Computed values

Crystal	Space group	Case	Theory	Remark	Result
α-quartz SiO₂	P3₂21	Hf_Si–S_O center, charge -1, spin 1/2, about C1 symmetry, nucleus: O with 2 Si at 1.61 to 1.62 Å, 3.39 Å from the atom with the most spin	DD-PBE0 on HSE06 geometries	this charge is never the stable one	isotropic ¹⁷O HFCC -12.1 MHz; electron–nuclear dipolar coupling constant T for ¹⁷O (A∥ = A_iso + 2T) -1.12 MHz; ¹⁷O quadrupolar coupling constant CQ -5.49 MHz; spin-up minus spin-down electron count in the atom's Voronoi cell 0.030 electrons
monoclinic ZrO₂	P2₁/c	N_O–N_O center, charge +1, spin 1/2, on the O site with 3 Zr at a mean 2.09 Å and the O site with 3 Zr at a mean 2.09 Å, about C1 symmetry, nucleus: O with 3 Zr at 2.06 to 2.12 Å, 2.74 Å from the atom with the most spin	HSE	-	isotropic ¹⁷O HFCC -6.16 MHz; electron–nuclear dipolar coupling constant T for ¹⁷O (A∥ = A_iso + 2T) -3.01 MHz; ¹⁷O quadrupolar coupling constant CQ -0.86 MHz; quadrupole asymmetry parameter 0.37; spin-up minus spin-down electron count in the atom's Voronoi cell 0.017 electrons; atomic s spin population ρs (PAW sphere) 0.001 electrons
clean ruthenium (101̄0) surface	-	ordered monolayer of the amine C6H7N (R-NH2 → RNH2*, R = phenyl), molecules packed at 3.49 per nm², 2 to a cell	r²SCAN+rVV10 on rev-vdW-DF2 geometries	not checked against measurements; a ring has leant over, and binds through its carbons	reaction energy per molecule relative to the uncoated surface and gas-phase molecules (negative = favorable) -1.90 eV
the second transition state in the aqueous cleavage of the Hf-N bond of Hf(NH2)3-NHHf(NH2)3 (a cluster model of a nitrogen-rich nitride of Hf) by HF2⁻	-	3 further explicit waters, etchant at 1 mol/L, a path on which the metal first binds the new group; at this point: H transfer	ωB97M-V/SMD//B3LYP-D4	-	bond order (Wiberg) of the Hf–N linkage to the departing fragment 0.51; partial charge on the central Hf from IAO population analysis 1.59 e; q_IAO(leaving N) -0.99 e
slab of hexagonal wurtzite Zn₀.₆₇Mg₀.₃₃O(0001) in contact on both sides with the N-terminated surface of short-circuited WN(0001) electrodes	-	8 cation layers, cation-ordered alloy with the minority species in zigzag chains, NiAs-structured WN strained into lattice match with the film, sharp-interface monodomain model	RPBE on r²SCAN+rVV10 geometries	the same calculation in HSE06 missed its lab check; an electrode reconstructed; carriers spilled into the film in r2SCAN+rVV10, so barriers and fields reflect a pinned band edge, not the interface	Schottky barrier for electrons ΦBn (P away from the contact) 1.93 eV; Φn (P pointing toward the interface) 1.44 eV; hole Schottky barrier height with polarization pointing away from the interface -0.07 eV; p-type Schottky barrier with polarisation pointing towards the interface 0.42 eV
3.7 Br/nm² adsorbed on the initially bare 4H-SiC (112̄0) surface	-	1.07 nm² surface cell	r²SCAN+rVV10	this method missed its lab check on level shifts	highest occupied energy level in the top half of the slab with respect to vacuum -6.11 eV; lowest unoccupied state in the upper half of the slab, referenced to the vacuum level -5.16 eV
cuprite (Cu₂O)	-	S interstitial migration, path: the lowest for long-range travel, charge 0	GGA-PBEsol	an unconfirmed saddle; not checked against measurements	E_mig 0.58 eV
surface reaction AlH(acac)(ads) → AlH(ads) + acac(ads) on Al/Ru-terminated RuAl(110)	-	acac: acetylacetonate	harmonic transition-state theory on RPBE//rev-vdW-DF2	DFT didn't follow the whole path	log10 of the forward rate constant in s⁻¹ at 200 °C -14.2; log10 of the forward rate constant in s⁻¹ at 300 °C -9.7; log10 of the forward rate constant in s⁻¹ at 400 °C -6.6; common logarithm of the rate constant of the back reaction in s⁻¹ per site, at 300 °C and unit coverages 8.6
rs-ZnO with 12.5% Ga and 6.25% charge-compensating vacancies on the cation sites	-	stress-free, Zn₃₉Ga₆O₄₈ SQS supercell, one configuration	r²SCAN+rVV10	-	CN_eff(Zn) 5.7; mean bond length around Zn 2.109 Å; CN_eff(Ga) 5.8; mean bond length around Ga 2.004 Å; CN_eff(O) 5.4; mean bond length around O 2.092 Å
orthorhombic antipolar Hf₀.₅Zr₀.₅O₂ (space group No. 61, Pbca) containing lutetium on 6.25% of its cation sites and charge-balancing oxygen vacancies on 1.56% of its O sites	-	in-plane cell vectors of the polar phase's (001) plane scaled by +2% biaxial strain, own orientation of lowest energy, one special quasi-random Hf₁₅Zr₁₅Lu₂O₆₃ cell	HSE06 on r²SCAN+rVV10 geometries	not checked against measurements	calculated bandgap (counting any defect levels) 5.08 eV
substitutional W on an Zn site with added H near the amorphous Al₂O₃/amorphous InGaZn₄O₇ interface	-	d_int = 2.7 Å (in a-InGaZn₄O₇, from interface #1)	r²SCAN	one site in one model; includes a wider rearrangement of the stack; an unsure charge correction; not checked against measurements	binding energy Eb referenced to an isolated H atom, positive for a bound state, for the Fermi level at the valence band maximum of amorphous InGaZn₄O₇ 4.25 eV; energy required to remove the H atom to a free atom, with the Fermi level at midgap of amorphous InGaZn₄O₇ 3.59 eV; binding energy Eb referenced to an isolated H atom, positive for a bound state, for the Fermi level at the conduction band minimum of amorphous InGaZn₄O₇ 2.93 eV
thermal ALD of molybdenum films on Mo(111) from MoF₆, with NH₃ as the second reactant	-	doses: 10 Pa for 2 s then 100 Pa for 10 s, with 5 s purges	a mean-field microkinetic model on RPBE//rev-vdW-DF2 (worse than guessing on published processes)	this model missed its lab check; saturation is unsure, as dense layers rebuild the surface; etching; that may be false, as this functional puts deposition too far uphill	net growth per cycle of molybdenum at a deposition temperature of 200 °C -220 atoms/nm²; net growth per cycle of molybdenum at a deposition temperature of 300 °C -130 atoms/nm²; net growth per cycle of molybdenum at a deposition temperature of 400 °C -420 atoms/nm²
amorphous In-Ga oxide (In:Ga = 3:1)	-	O atom (neighbours Ga at 1.97 Å (which has 5 O), Ga at 2.05 Å (6 O), In at 2.33 Å (6 O), In at 2.33 Å (6 O)), defect-free, quenched sample 6, 1 eV broadening, energy scale calibrated to ZnO's measured peak	LAK with a full core hole on r²SCAN geometries	not checked against measurements; a learned potential made the glass	peak absorption cross section at the oxygen K edge (1st peak out of 3) 0.92 Mb; σ_peak (O K-edge, 2nd of 3 peaks) 0.56 Mb; oxygen K-edge X-ray absorption cross section at peak 3 of 3 0.87 Mb
wet-etch step in which H₃PO₄ in water breaks the Ge-O bond of Ge(OH)₃-OSiH₃ (cluster model of the oxide formed on SiGe)	-	associative attack at 1 molar etchant, with 2 more water molecules included explicitly	ωB97M-V/SMD//B3LYP-D4	this method missed its lab check; in ωB97M-V/SMD it lies below a neighboring minimum, so is no barrier from that side	Gibbs free energy change from the isolated reactants to the second transition state (hydrogen transfer) at 25 °C 32.7 kJ mol⁻¹
rutile GeO2	P42/mnm	As on Ge's site next to Si on Ge's site, charge -1, C2v symmetry, local vibrational mode: the only one, in a phonon gap	RPBE at r²SCAN's lattice	its lab check passed, but had no case like this; may lie within the host's longitudinal optical band	harmonic frequency 482 cm-1
gaseous LaCp2Br⁺	-	doublet, cation of: bromobis(cyclopentadienyl)lanthanum	ωB97X-D3(BJ)	-	Hirshfeld atomic charge of La 0.77 e; least positive Hirshfeld charge on one cyclopentadienyl ligand 0.00 e; most positive Hirshfeld charge on one cyclopentadienyl ligand 0.44 e; Hirshfeld atomic charge of Br -0.21 e; net Hirshfeld spin population at the La site 0.04; lowest Hirshfeld spin population on one cyclopentadienyl ligand 0.01
hydroxylated monoclinic HfO2(-111), with 2.3 terminal OH and 2.3 bridging OH per nm²	-	band of the symmetric C-H stretch of CH2 bonded to two C (mixed with the symmetric C-H stretch of CH3 bonded to C; one mode per cell) at the reacting site after the step O-H* + Si(nPr)Cl3 → O-Si(nPr)Cl2* + HCl, 1.3 nm² cell	r²SCAN+rVV10	not checked against measurements; the product may have lower forms	IIR per cell (E ⊥ surface) 24 km/mol
clean β-Ga₂O₃(010) slab	-	ordered monolayer of the thiol C8H18S (R-SH → RS* + H*, R = octyl, H* on a surface anion), molecules packed at 2.91 per nm², 2 to a cell	optB88-vdW on rev-vdW-DF2 geometries	not checked against measurements; the uncoated surface has a lower, rebuilt form	reaction energy per molecule relative to the uncoated surface and gas-phase molecules (negative = favorable) -3.11 eV
2H-MoTe₂ (space group P63/mmc) with Zr replacing 4.17% of the Mo atoms (5.4×10²⁰ cm⁻³)	-	3D bulk layered phase, charge-neutral ordered dopants, undoped r2SCAN+rVV10 cell, mm2 dopant site, no spin-orbit	LAK on r²SCAN+rVV10 geometries	not checked against measurements; another form is close in energy, and other methods may prefer it; the valence band edge is ill-defined	ΔE on doping, lowest split VBM level (minority spin) -0.309 eV; spectral weight of the lowest-lying minority-spin level derived from the valence-band edge 16 %; ΔE on doping, 2nd-lowest split VBM level (minority spin) -0.149 eV; VBM spectral weight in the second lowest of its split levels (minority spin) 8 %; doping-induced energy shift of the third-lowest VBM-derived level, minority spin 0.035 eV; minority-spin spectral-weight fraction of the third-lowest VBM-derived level 31 %
C on O's site with added H near the interface of amorphous Al2O3 on amorphous InGa3Zn2O8	-	5.9 Å into the amorphous InGa3Zn2O8 from interface 1	r²SCAN	one site in one model; includes a wider rearrangement of the stack; an unsure charge correction; the passivant doesn't stay bonded at the defect; not checked against measurements	dissociation energy for release of a free H atom, defect charge q = +4 in both initial and final states 1.09 eV
cubic Ag	Fm3̄m	Si diffusion via vacancies, replacing silver, with a silver-site vacancy as its partner	RPBE on r²SCAN geometries	the same calculation in r2SCAN missed its lab check on differences between solutes	activation energy for diffusion including vacancy formation, thermal equilibrium vacancies 0.92 eV; activation energy of diffusion at a fixed vacancy concentration 0.29 eV
aqueous [TaO(C₂H₄NO₂)(OH)₃]⁻ ion	-	distorted octahedral, singlet, ligand bound by 1 O on N and 1 carbonyl O, protonated at amide N; ligand, in any protonation state: acetohydroxamate	ωB97M-V/SMD//B3LYP-D4 with no outer waters	-	Wiberg bond order from Ta to the ligand's O on N 0.52; Wiberg bond index between Ta and the ligand's carbonyl O 0.27; Ta–oxo Wiberg bond index 1.61; lowest Ta–hydroxide bond order (Wiberg) 0.70; max Wiberg BO for Ta–hydroxo bonds 0.74
one oxygen atom introduced into the amorphous W₆₄B₂₀N₁₆ structure	-	in one cell, at the most stable site, with nearby atoms W 2.17, W 2.19, W 2.19, W 2.21, N 2.46 Å away, without zero-point energy	r²SCAN	not checked against measurements; a learned potential made the glass	energy of solution per solute atom at the most favorable site with respect to gas-phase triplet O₂ -3.01 eV
hexagonal Co	P6₃/mmc	(0001)[11̄00] shear superimposed on a constant hydrostatic tensile stress of 2 GPa, other stress components relaxed, stress and strain relative to the hydrostatic state	RPBE	-	shear stress (true) at 9.6% applied shear strain 5.06 GPa; shear stress (true) at 10.5% applied shear strain 4.73 GPa